compound	method	remark	ETS − EIS, with the adsorbed reactant as initial state [eV]
loss of one O atom from adsorbed CF3C(O)O to the Ru(0001) surface, leaving CF3CO* and O*	optB88-vdW//rev-vdW-DF2	the same calculation in rev-vdW-DF2 missed its lab check	0.75
loss of one H atom from adsorbed CH3CCCCH3 to the Mo(110) surface, leaving CH3CCCCH2* and H*	optB88-vdW//rev-vdW-DF2	the same calculation in rev-vdW-DF2 missed its lab check	0.67